Within r2SCAN+D3(BJ), the ordered SrSe0.8Te0.2 (001) surface [I4/m, No. 87] (thickness t = 9.4 Å) is found to have an electron affinity of 2.05 eV.

A cobalt substitutional on iron (Co_{Fe}) in FeGa5 [I4/mcm, No. 140] (1 out of 8) was studied in r2SCAN, where its density of states within about 0.4 eV of the Fermi level equals 0.409 states/eV per atom, its spin polarisation near the Fermi level equals -36.68 % and its largest spin moment on one atom equals 1.824 μB.

Within r2SCAN+SOC, the (010) surface of NbV2W3Mo6 [Cmmm] (9.4 Å film) is found to have a density of states within about 0.2 eV of the Fermi level of 0.872 states/eV per atom.

the Y2PdGa2 (010) surface [C2/m, No. 12] (thickness t = 6.4 Å) was studied in HSE06, where its density of states within about 0.2 eV of the Fermi level equals 0.672 states/eV per atom.

Within r2SCAN, a zirconium substitutional on titanium (Zr_{Ti}) (site 3 of 4) in HfTi4C2N3 [R3m, No. 160] (1 out of 16) is found to have a density of states within about 0.4 eV of the Fermi level of 0.325 states/eV per atom.

Within r2SCAN, the (11-20) surface of BeCd4SSe4 [R3m] (6.2 Å film) is found to have a computed smallest direct gap of 2.084 eV.

Within r2SCAN+rVV10+SOC, a bismuth substitutional on tantalum (Bi_{Ta}) in TaWN2 [Cmc2_1, No. 36] (1 out of 8) is found to have a density of states within about 0.4 eV of the Fermi level of 0.343 states/eV per atom.

Within r2SCAN+D3(BJ), a two-dimensional (2D) nanosheet of Hf2NbTe6 [C2/m, No. 12] (thickness of 2 layers) is found to have a density of states within about 0.2 eV of the Fermi level of 0.462 states/eV per atom.

Within HSE06, the ordered Hf0.5Zr0.5As0.5P0.5 (11-20) surface [P-3m1, No. 164] (thickness t = 5.5 Å) is found to have a work function of 3.99 eV.

Within PBEsol, the (100) surface of CuCN2 [Cmcm] (7.4 Å film) is found to have a density of states within about 0.4 eV of the Fermi level of 0.445 states/eV per atom.

Within HSE06, MnIrCoGe [F-43m, No. 216] is found to have a density of states within about 0.4 eV of the Fermi level of 0.248 states/eV per atom, a spin polarisation near the Fermi level of 35.90 %, a shear modulus (Hill average) of 76.45 GPa, a Young's modulus (Hill average) of 201.1 GPa, an elastic constant C11 of 243.1 GPa and an elastic constant C12 of 151.1 GPa.

An arsenic substitutional on iridium (As_{Ir}) in Nb3Ir [Pm-3n, No. 223] (1 out of 8) was studied in PET-MAD-S 1.6 (machine-learned potential), where its substitution energy equals 0.11 eV.

La4Zr3ScBi2Sb2 [C2] was studied in HSEsol, where its computed band gap equals 0.00 eV.

AgIn2Te3I [P1, No. 1] was studied in PBEsol, where its lattice constant a equals 4.443 Å, its lattice constant b equals 7.622 Å and its lattice constant c equals 7.818 Å.

the TiIn3 (100) surface [I4/mmm, No. 139] (thickness t = 6.2 Å) was studied in HISS (remark: doubtful), where its density of states within about 0.2 eV of the Fermi level equals 0.478 states/eV per atom.

Within PBEsol, a (010)-cut slab of MgNi5 (with a thickness of about 11 Å) is found to have a density of states within about 0.2 eV of the Fermi level of 1.380 states/eV per atom, a spin polarisation near the Fermi level of -69.45 % and a largest spin moment on one atom of 0.576 μB.

A neutral bismuth antisite on the nickel site (Bi_{Ni}) (site 3 of 3) in Y4Ni3Bi8 [P-4m2, No. 115] (30-atom host supercell, chemical potentials taken from the elemental phases) was studied in PBEsol (remark: doubtful), where its formation energy equals 2.19 eV.

the VW8 (100) surface [I4/mmm, No. 139] (thickness t = 4.7 Å) was studied in r2SCAN+rVV10, where its work function equals 4.05 eV.

Within BEEF-vdW, Sc4CoPd2Zn [R-3m, No. 166] is found to have a density of states within about 0.4 eV of the Fermi level of 0.714 states/eV per atom.

Cs2SnF6 [Fm-3m, No. 225] was studied in PBEsol, where its lattice constant a equals 9.146 Å.

Within LDA, a sheet of ZrNiBi [Cmcm] (2 layers) is found to have a work function of 4.48 eV.

the Pt4Pd5Zn4 (110) surface [I4/m, No. 87] (thickness t = 20.5 Å) was studied in HSE06, where its work function equals 4.90 eV.

Within CAM-B3LYP, ordered Cd0.75Zn0.25S [P3m1, No. 156] is found to have a computed widest gap near the Fermi level of 4.901 eV and a computed gap between filled and empty levels of 4.901 eV.

the VFeSb (11-20) surface [P6_3/mmc, No. 194] (thickness t = 6.5 Å) was studied in PBEsol+DMFT, where its largest lasting moment of a d shell in the paramagnet equals 1.633 μB, its largest instantaneous moment of a d shell equals 2.236 μB and its mass enhancement of the quasiparticles equals 2.535.

Within optB88-vdW, Ru3Co2Al5 [P2/m] (remark: doubtful: it includes the strain energy of another functional's geometry) is found to have a formation energy of -0.62 eV per atom.

Within r2SCAN, a neutral native phosphorus interstitial (P_{i}) in Al7P4As3 [P1, No. 1] (28-atom supercell) is found to have a net spin moment of the cell of 1 μB and a largest spin moment on one atom of 0.166 μB.

The (110) surface of Ta3W5 [P4/mmm] (6.8 Å film) was studied in HISS, where its computed band gap equals 0.00 eV.

Within r2SCAN+D3(BJ), a calcium substitutional on tin (Ca_{Sn}) in 1T-SnSe2 (1 out of 9) is found to have a lattice constant a of 3.892 Å, a lattice constant c of 5.910 Å, a mean distance from the doped site to its 6 nearest neighbours of 2.862 Å and a change in volume per atom of -1.710 %.

the Pb2CGe (11-20) surface [R3m, No. 160] (thickness t = 4.0 Å) was studied in PBEsol, where its ionization energy equals 4.46 eV.

Within r2SCAN, a silver substitutional on nickel (Ag_{Ni}) in Ni2AuSn4 [R-3m, No. 166] (1 out of 8) is found to have a lattice constant a of 4.274 Å, a lattice constant c of 26.85 Å, a mean distance from the doped site to its 8 nearest neighbours of 2.798 Å and a change in volume per atom of 2.716 %.

the PbSnS2 (10-10) surface [P-3m1, No. 164] (thickness t = 11.9 Å) was studied in r2SCAN, where its mean distance to the nearest neighbour equals 2.685 Å, its distance between the film's outermost nuclei equals 11.60 Å and its shortest distance between two atoms equals 2.609 Å.

MnNiCu2 [P4/mmm, No. 123] was studied in PBEsol, where its lattice constant a equals 3.563 Å and its lattice constant c equals 3.641 Å.